Within r2SCAN on PBEsol geometries, Ru₆₅Ta₃₅ with an amorphous structure (formed by rapid cooling of the melt) (remark: a learned potential made the glass) is found to have an approx. PDOS_Ru(E_F)/ΣPDOS(E_F) of 75 % and an approx. PDOS_Ta(E_F)/ΣPDOS(E_F) of 25 %.
tetragonal (P42/nmc) Hf0.25Zr0.75O2 with La on 12.5% of the cation sites and compensating vacancies on 3.12% of the O sites (stress-free, one quasi-random Zr21Hf7La4O62 cell) was studied in HSE06 on r2SCAN+rVV10 geometries (remark: not checked against measurements; the tetragonal cell is distorted, and is tetragonal only on average), where its computed band gap E_g (counting any defect levels) equals 5.44 eV.
K on Sn's site next to Y on Sn's site in α-SnO [P4/nmm] (charge 0) was studied in r²SCAN (remark: such values missed their lab check, which had only other elements), where its Sn 3d initial-state CLS (binding-energy scale, perfect-crystal reference) of one atom at a distance of 3.1 Å from the defect centre equals -0.20 eV, its Sn 3d initial-state CLS (binding-energy scale, perfect-crystal reference) of one atom at a distance of 3.2 Å from the defect centre equals -0.19 eV, its Sn 3d initial-state CLS (binding-energy scale, perfect-crystal reference) of one atom at a distance of 3.3 Å from the defect centre equals -0.26 eV, its Sn 3d initial-state CLS (binding-energy scale, perfect-crystal reference) of one atom at a distance of 3.9 Å from the defect centre equals 0.03 eV, its initial-state ΔE_B(Sn 3d), defective minus perfect crystal, for a single atom 4.2 Å from the defect centre (lower signed value of 2 site types there) equals -0.25 eV and its Sn 3d BE(defective) − BE(pristine), initial state only, single atom, higher-valued of 2 kinds of site at 4.2 Å from the defect centre equals -0.11 eV.
Within HSE06 on r2SCAN+rVV10 geometries, layered hexagonal (held flat) ZnO with Li on 16.7% of the cation sites and Ga on 16.7% of the cation sites (stress-free, one quasi-random Zn32Li8Ga8O48 cell) (remark: not checked against measurements) is found to have an energy relative to the wurtzite phase of 92.3 meV per formula unit.
Within r²SCAN, the Ti_Rh-H_i pair in rhodium [Fm3̄m, No. 225] (cell with 108 lattice sites, defect–defect distance 3.31 Å, 3 bridging host atoms, H 6-fold coordinated to Rh) is found to have a V_rel(pair) − ΣV_rel(isolated defects) of -0.1 Å3, a largest displacement among the host lattice atoms of 0.04 Å, a Ti Bader charge of 1.53 e, a minimum Ti-Rh distance of 2.67 Å, an off-centre shift of titanium relative to its lattice site of 0.01 Å and a H Bader charge of -0.08 e.
An O atom (bonded to 1 In and 2 Ga; 3.29 Å from the defect) at an O vacancy holding one H (charge -1; as H on metal; the missing O was bonded to 2 In and 2 Ga; nearest metals Ga at 1.8 Å, In at 2.4 Å, Ga at 2.5 Å, In at 3.1 Å and In at 3.3 Å) in amorphous In-Ga-Zn oxide (In:Ga:Zn = 2:3:1) was studied in HSE06 on r2SCAN geometries (remark: such values missed their lab check; a learned potential made the glass; it may ionize in a larger cell; metals trap two of the electrons, and in HSE06 such forms are almost never as stable as charge +1), where its NQCC C_Q for ¹⁷O equals 5.76 MHz.
An ordered monolayer of the phosphonic acid C11H25O4P (R-PO(OH)2 → RPO3H* + ½ H2, R = 11-hydroxyundecyl) on bare Pt(111) surface (surface density 3.75 molecules per nm², 1 in each cell) was studied in BEEF-vdW on rev-vdW-DF2 geometries (remark: not checked against measurements), where its reaction energy per molecule relative to the uncoated surface and gas-phase molecules (negative = favorable) equals -1.07 eV and its substrate workfunction (WF) before SAM deposition equals 5.92 eV.
The reaction O-H* + VO(OiPr)3 → O-VO(OiPr)2* + iPrOH (first ligand exchange) on hydroxylated (0001) surface of α-Al₂O₃ with a bridging OH density of 15.3 nm⁻² (cell cross-section 1.37 nm² parallel to the surface) was studied in r2SCAN+rVV10 (remark: this method missed its lab check on barriers), where its transition-state energy relative to the adsorbed state equals 1.05 eV, its apparent activation energy (TS relative to the separated reactants) equals -0.47 eV, its barrier for the back reaction of the adsorbed products equals 0.46 eV and its energetic span δE, max(E_j − E_i) with state j after state i, desorption included equals 1.05 eV.
The ligand transfer F* + AlCl(CH3)2 → Cl* + AlF(CH3)2, which hands Cl to the added Zn atom (originally bonded to 5 F) on ZnF₂(110) with a single extra ZnF₂ formula unit (simulation cell with a 1.65 nm² cross-section parallel to the surface) was studied in ωB97M-V//r2SCAN+rVV10 (remark: r2SCAN+rVV10 missed its lab check on barriers; a higher saddle may lie on the way; the product has a lower form), where its highest overall barrier between any state and a later state, with the desorption step counted equals 2.13 eV.
Within HSE06 (relaxed in HSE06), F on O's site in amorphous In-Zn oxide (In:Zn = 1:3) (at an O site originally bonded to Zn at 1.95 Å, Zn at 2.00 Å, Zn at 2.03 Å, In at 2.05 Å) (remark: a learned potential made the glass; not checked against measurements; one site in one model; one of its charges may have a lower form; includes a lasting rearrangement of the glass) is found to have a (+1/-1) CTL below the CBM of -1.58 eV.
Within PBEsol on HSE06 geometries, Al on Ge's site next to a vacancy of O in alpha-quartz GeO2 [P3121] (charge 0, spin 1/2, about C1 symmetry, nucleus: O with 2 Ge at 1.73 to 1.77 Å, 1.77 Å from the atom with the most spin) is found to have a ¹⁷O isotropic hyperfine coupling constant of -104 MHz, an axial component of the ¹⁷O hyperfine tensor, (A∥ − A_iso)/2 of -12.6 MHz, a nuclear quadrupole coupling constant of ¹⁷O of -7.79 MHz and an integrated spin magnetization in the atom's Voronoi volume of 0.088 electrons.
Within HSE06 on r2SCAN geometries, an O atom (bonded to 3 In; 2.85 Å from the defect) at an O vacancy holding one H (charge -1; as H on metal; the missing O was bonded to 4 In; nearest metals In at 1.6 Å, In at 2.0 Å, In at 2.3 Å, In at 2.7 Å and In at 3.8 Å) in a-InGaZnO (In:Ga:Zn = 4:1:1) (remark: such values missed their lab check; a learned potential made the glass; it may ionize in a larger cell; metals trap two of the electrons, and in HSE06 such forms are almost never as stable as charge +1) is found to have a NQCC C_Q for ¹⁷O of 4.88 MHz.